Calculated properties

We ran RPBE on the C40 VSi2(0001) / 2.8 O atoms per nm² / C40 VSi2(0001) junction (listed from the bottom up, close-packed rows parallel) (remark: the same calculation in r2SCAN missed its lab check; an idealized interface) and found that its minimum work of separation is 2.40 J/m2.

When the Σ25 (430)[001] symmetric tilt grain boundary in fcc Ir is calculated with RPBE (remark: not checked against measurements), the W_sep is 3.78 J/m2.

When B at 3.5 atoms per nm² sandwiched between hcp Ru(0001) leads (bottom layer named first, in-plane close-packed directions parallel) is calculated with RPBE (remark: the same calculation in r2SCAN missed its lab check; an idealized interface), the minimum work of separation is 4.49 J/m2.

When the Σ13 (510)[001] symmetric tilt grain boundary in fcc Au is calculated with RPBE (remark: not checked against measurements), the W_sep is 1.02 J/m2.

We ran DFT (PBEsol) on the Σ3 (110)/(114)[1-10] asymmetric tilt grain boundary in rock-salt TiN (remark: not checked against measurements) and found that its W_sep is 3.59 J/m2.

We ran RPBE on the Σ3 [1-10] asymmetric tilt grain boundary with boundary planes (774) and (558) in bcc Mo (remark: not checked against measurements) and found that its W_sep is 3.90 J/m2.

When the Σ17 (530)[001] symmetric tilt grain boundary in CsCl-type NiAl is calculated with RPBE (remark: not checked against measurements), the W_sep is 2.48 J/m2.

We ran RPBE on the Σ43 (335)[1-10] symmetric tilt grain boundary in rock-salt HfN (remark: not checked against measurements) and found that its W_sep is 2.19 J/m2.